Simulation summary

Ca2CdSb2 in Pnma, (1 1 0) surface, 7.7 Å thick film by DFT-HSE06 → calculated direct gap E_g,dir 0.966 eV
Tl4ZrSe4 in C2/m by DFT-HSE06 → calculated direct gap E_g,dir 1.459 eV
AlBN2 in R3m, (11-20) surface, 5.7 Å film by DFT-r2SCAN → calculated direct gap E_g,dir 3.327 eV
CaSiN2 in I-42d by HSEsol → calculated direct gap E_g,dir 5.481 eV, hole effective mass m_h* harmonically averaged over directions 1.209 m_0 [measured: CaSiN2 (orthorhombic, Pbca): optical gap 4.16 eV (powder, diffuse reflection spectrum)]